Computed values

Task: estimate the SCAN result for LiTaO2 (P-6m2).
Answer: average DOS within approximately ±0.4 eV of the Fermi level 0.454 states/eV per atom

Task: estimate the MGGAC result for tetragonal Sn₄VTaNb₂Sb₄ (I4mm, #107).
Answer: average DOS within approximately ±0.4 eV of the Fermi level 0.297 states/eV per atom

Q: What does OFR2 give for orthorhombic RhZrP (Pnma, #62)?
A: The average DOS within approximately ±0.4 eV of the Fermi level is 0.261 states/eV per atom.

Task: estimate the MS-PBEl result for Nb5Ir7 (Pmm2).
Answer: average DOS within approximately ±0.4 eV of the Fermi level 0.797 states/eV per atom

Task: estimate the HSE06 result for cubic AgSbAs (P2₁3, #198) (under 1 GPa).
Answer: average DOS within approximately ±0.4 eV of the Fermi level 0.390 states/eV per atom

Task: estimate the PBEsol result for monoclinic Sn₃Zr₆N₂ (C2/m, #12).
Answer: average DOS within approximately ±0.4 eV of the Fermi level 0.613 states/eV per atom

Q: What does MS-PBEl give for MnIn12 (Im-3) (at 3 GPa)?
A: The average DOS within approximately ±0.4 eV of the Fermi level is 0.470 states/eV per atom, the spin polarization near the Fermi level is -16.53 % and the largest local spin magnetic moment μ_spin is 3.905 μB.

Task: estimate the rev-vdW-DF2 result for TaSn4S10 (P-3m1).
Answer: average DOS within approximately ±0.4 eV of the Fermi level 0.169 states/eV per atom

Q: What does rev-vdW-DF2 give for Al6Te7Se (Pm) (at 1 GPa)?
A: The average DOS within approximately ±0.4 eV of the Fermi level is 0.207 states/eV per atom.

Task: estimate the PBEsol result for hexagonal ordered InSb₀.₅As₀.₅ (P6̄m2, #187) (under 2 GPa).
Answer: average DOS within approximately ±0.4 eV of the Fermi level 0.435 states/eV per atom

Q: What does HSE06 give for tetragonal GaPu₃ (P4mm, #99)?
A: The average DOS within approximately ±0.4 eV of the Fermi level is 0.682 states/eV per atom and the largest local spin magnetic moment μ_spin is 4.275 μB.

Task: estimate the r2SCAN+D3(BJ) result for monoclinic SnNbZr₂S₈ (P2/m, #10).
Answer: average DOS within approximately ±0.4 eV of the Fermi level 0.271 states/eV per atom, polycrystalline shear modulus in the Voigt-Reuss-Hill approximation 25.55 GPa, E_VRH 62.77 GPa and isotropic Poisson ratio (VRH) 0.228

Q: What does SOGGA11 give for orthorhombic In₂Au (Pnma, #62) ((010) plane strained biaxially by +2%) (remark: doubtful)?
A: The average DOS within approximately ±0.4 eV of the Fermi level is 0.372 states/eV per atom.

Q: What does mBEEF give for tetragonal GaAlCo₂Ta₈ (P422, #89) ((001) plane strained biaxially by -2%)?
A: The average DOS within approximately ±0.4 eV of the Fermi level is 0.769 states/eV per atom.

Task: estimate the TPSS result for hexagonal AlGaPd₂Mg₄ (P6̄2m, #189) (remark: doubtful: the k-mesh, or the interpolation on it, may be too coarse).
Answer: average DOS within approximately ±0.4 eV of the Fermi level 0.290 states/eV per atom

Task: estimate the PBEsol result for tetragonal ordered Ta₁.₅Nb₀.₅Mo (I4/mmm, #139) ((001) plane strained biaxially by -0.5%).
Answer: average DOS within approximately ±0.4 eV of the Fermi level 0.970 states/eV per atom, energy difference ΔE with respect to the unstrained lattice 0.877 meV atom⁻¹ and average in-plane stress (tensile positive) -1.658 GPa

Task: estimate the SG4 result for hexagonal Rh₆NdGe₄ (P6̄m2, #187).
Answer: average DOS within approximately ±0.4 eV of the Fermi level 0.419 states/eV per atom

Q: What does optB86b-vdW give for Ag2NiAu9 (C2/m)?
A: The average DOS within approximately ±0.4 eV of the Fermi level is 0.420 states/eV per atom.

Q: What does LDA give for Ni3Cu (Pmmn)?
A: The average DOS within approximately ±0.4 eV of the Fermi level is 1.536 states/eV per atom, the spin polarization near the Fermi level is -48.96 % and the largest local spin magnetic moment μ_spin is 0.475 μB.

Q: What does OFR2 give for rhombohedral CoIrZr₂ (R3̄m, #166)?
A: The average DOS within approximately ±0.4 eV of the Fermi level is 0.605 states/eV per atom and the largest local spin magnetic moment μ_spin is 1.368 μB.

Task: estimate the r²SCAN result for tetragonal BiPd₉Fe₂ (I4/mmm, #139) (under 5 GPa) (remark: not the ground state).
Answer: average DOS within approximately ±0.4 eV of the Fermi level 0.623 states/eV per atom, spin polarization near the Fermi level -40.97 % and largest local spin magnetic moment μ_spin 3.613 μB

Task: estimate the r²SCAN result for orthorhombic Ni₄FeV (Cmmm, #65) (remark: doubtful).
Answer: average DOS within approximately ±0.4 eV of the Fermi level 0.904 states/eV per atom, polycrystalline shear modulus in the Voigt-Reuss-Hill approximation 91.06 GPa, E_VRH 237.7 GPa, ω_max(Γ) of the simulation cell 296.2 cm-1, largest local spin magnetic moment μ_spin 2.719 μB and isotropic Poisson ratio (VRH) 0.305

Q: What does BEEF-vdW give for monoclinic SnV₂HfS₈ (P2/m, #10) (constrained to the TiV₂SnS₈ lattice) (remark: doubtful: it relaxed to a cell whose proportions differ from the given one's by over 8%)?
A: The average DOS within approximately ±0.4 eV of the Fermi level is 0.493 states/eV per atom, the spin polarization near the Fermi level is 74.97 % and the largest local spin magnetic moment μ_spin is 1.111 μB.

Q: What does LDA+U give for Mg2GdAg (I4/mmm)?
A: The average DOS within approximately ±0.4 eV of the Fermi level is 0.461 states/eV per atom and the largest local spin magnetic moment μ_spin is 7.041 μB.

Q: What does vdW-DF3-opt1 give for Mo2Re2S7Te (Pm)?
A: The average DOS within approximately ±0.4 eV of the Fermi level is 0.507 states/eV per atom.

Task: estimate the PBEsol result for YNiAl3 (Pnma).
Answer: average DOS within approximately ±0.4 eV of the Fermi level 0.451 states/eV per atom

Q: What does r2SCAN+D3(BJ) give for monoclinic Nb₂TaHfS₈ (C2/m, #12) (+3% biaxial (100) strain at constant perpendicular cell length)?
A: The average DOS within approximately ±0.4 eV of the Fermi level is 0.418 states/eV per atom, the energy difference ΔE with respect to the unstrained lattice is 21.62 meV atom⁻¹ and the average in-plane stress (tensile positive) is 5.296 GPa.

Q: What does r²SCAN give for cubic InNb₁₅ (Pm3̄m, #221) (+4.5% shear deformation between [001] and [110])?
A: The average DOS within approximately ±0.4 eV of the Fermi level is 1.060 states/eV per atom, the energy difference ΔE with respect to the unstrained lattice is 3.315 meV atom⁻¹ and the shear stress is 1.154 GPa.

Q: What does LDA give for TaVNi4 (Pmmn)?
A: The average DOS within approximately ±0.4 eV of the Fermi level is 0.655 states/eV per atom.

Q: What does r²SCAN give for NiGe2 (Cmce) (+1.5% shear strain between [100] and [010])?
A: The average DOS within approximately ±0.4 eV of the Fermi level is 0.353 states/eV per atom, the energy difference ΔE with respect to the unstrained lattice is 0.374 meV atom⁻¹ and the shear stress is 0.543 GPa.

Q: What does r²SCAN give for tetragonal MnLaSiN (P4/nmm, #129) (spin-paired calculation)?
A: The average DOS within approximately ±0.4 eV of the Fermi level is 0.616 states/eV per atom and the energy relative to the FM-initialized state is 492.7 meV per Mn atom.

Q: What does r2SCAN-L give for W2MoSiC4 (P3m1) (-2% biaxial strain in the (0001) plane)?
A: The average DOS within approximately ±0.4 eV of the Fermi level is 0.495 states/eV per atom.